Computed values

Hf3PtSe8 (P1, #1) (-2% biaxial strain in the (001) plane) was studied in HSE06+D3, where its calculated smallest direct gap equals 1.070 eV, its energy relative to the unstrained cell equals 4.458 meV/atom and its mean in-plane stress, positive in tension equals -1.467 GPa.

BaCdAsF (P4/nmm, #129) was studied in DD-RSH-CAM, where its calculated smallest direct gap equals 1.909 eV.